Task: estimate the ωB97M-V//ωB97X-D3(BJ) result for the gas-phase dissociation Co(CO)(NO)(NCMe)⁺ → Co(CO)(NCMe)⁺ + NO (NCMe: acetonitrile) (remark: not checked against measurements; spin-contaminated).
Answer: 0 K dissociation energy 0.75 eV